Within r2SCAN+D3(BJ)-ATM+SOC, the (112̄0) surface of Pt₂AuZn₇ (P3m1, No. 156) (6.4 Å slab) (remark: doubtful: it includes the strain energy of another functional's geometry) is found to have a surface energy of 1.16 J/m².
Within r2SCAN meta-GGA, the (0 0 1) surface of AuSn₅P₄ (I4/mmm, No. 139) (13.8 Å slab) is found to have a surface energy of 0.41 J/m².
The (0 1 0) surface of SrMnZrN₃ (P2₁/m, No. 11) (9.9 Å slab) was studied in HSE06 hybrid DFT (remark: doubtful: it includes the strain energy of another functional's geometry), where its surface energy equals 1.45 J/m².
Within HSE06 hybrid DFT, the (10-10) surface of Ca2RhZn3 (P63/mmc) (13.8 Å film) (remark: doubtful: it includes the strain energy of another functional's geometry) is found to have a surface energy of 0.72 J/m².
The (1 1 1) surface of Ta₂Co₆B (Fm3̄m, No. 225) (12.7 Å slab) was studied in r2SCAN meta-GGA (remark: doubtful), where its surface energy equals 2.60 J/m².
The (110) surface of ThIrBi (F-43m) (9.6 Å film) was studied in PET-MAD-S 1.6+D3(BJ) (machine-learned potential), where its surface energy equals 1.32 J/m².
Within r2SCAN+rVV10, the (112̄0) surface of La₆RhCo₂ (P3̄1m, No. 162) (10.4 Å slab) is found to have a surface energy of 0.97 J/m².
The (0 0 1) surface of Au₃Cu₂ (Immm, No. 71) (22.5 Å slab) was studied in DFT (PBEsol), where its surface energy equals 1.32 J/m². As measured, Cu0.4Au0.6 (alloy) has a mean surface energy of 0.91 J/m² (1123 K).
Within N12-SX, the (1 0 0) surface of Cs₂PbF₂Cl₂ (I4/mmm, No. 139) (9.7 Å slab) (remark: doubtful: it includes the strain energy of another functional's geometry) is found to have a surface energy of 0.17 J/m².
The (0 0 1) surface of Ru₄Ni₃ (C2/m, No. 12) (15.2 Å slab) was studied in DFT-LDA (remark: doubtful: it includes the strain energy of another functional's geometry), where its surface energy equals 3.29 J/m².
Within r2SCAN meta-GGA, the (1 0 1) surface of Fe₆Co₂N (I4/mmm, No. 139) (4.1 Å slab) is found to have a surface energy of 2.43 J/m².
The (1 0 0) surface of Sc₂Pd₃Au₄ (C2/m, No. 12) (8.6 Å slab) was studied in DFT-LDA (remark: doubtful: it includes the strain energy of another functional's geometry), where its surface energy equals 1.85 J/m².
The (101̄0) surface of TiV₂ (P6₃/mmc, No. 194) (4.3 Å slab) was studied in SOGGA (remark: doubtful: it includes the strain energy of another functional's geometry), where its surface energy equals 2.39 J/m².
Within HSE06 hybrid DFT, the (001) surface of Zr2Sn (Pnma) (4.6 Å film) (remark: doubtful: it includes the strain energy of another functional's geometry) is found to have a surface energy of 1.78 J/m².
Within DFT-LDA, the (0 0 1) surface of Rb₂MoO₂S₂ (C2/c, No. 15) (4.2 Å slab) (remark: doubtful: it includes the strain energy of another functional's geometry) is found to have a surface energy of 0.21 J/m².
The (001) surface of V2Ru2Ga (Cmcm) (8.3 Å film) was studied in r2SCAN meta-GGA, where its surface energy equals 2.50 J/m².
The (1 1 0) surface of TaPtAl (F4̄3m, No. 216) (19.1 Å slab) was studied in rMS-RPBEl (remark: doubtful: it includes the strain energy of another functional's geometry), where its surface energy equals 2.50 J/m².
Within r2SCAN meta-GGA, the (1 0 0) surface of VPd (P4/nmm, No. 129) (18.3 Å slab) (remark: doubtful: a missing or small moment may come from starting with too little spin, or none) is found to have a surface energy of 2.22 J/m².
The (1 0 0) surface of AgCu₂PSe₄ (I4̄2m, No. 121) (8.6 Å slab) was studied in DFT (PBEsol), where its surface energy equals 0.46 J/m².
Within PET-OMat-S (machine-learned potential), the (1 0 1) surface of Ti₃FeIr₂ (P4/mmm, No. 123) (11.2 Å slab) is found to have a surface energy of 2.34 J/m².
Within r2SCAN+SOC, the (101̄1) surface of Ag₂Cu₅ (R3̄m, No. 166) (11.5 Å slab) (remark: doubtful: it includes the strain energy of another functional's geometry) is found to have a surface energy of 1.12 J/m².
The (112̄0) surface of Ta₂MoN₃ (P6̄m2, No. 187) (4.4 Å slab) was studied in DFT (PBEsol), where its surface energy equals 2.97 J/m².
Within SCAN+rVV10, the (1 0 0) surface of MnFe₃Co (Imm2, No. 44) (6.0 Å slab) (remark: doubtful: it includes the strain energy of another functional's geometry) is found to have a surface energy of 2.19 J/m².
Within r2SCAN+SOC, the (100) surface of GaB2P3 (Imm2) (6.7 Å film) (remark: doubtful: it includes the strain energy of another functional's geometry) is found to have a surface energy of 1.21 J/m².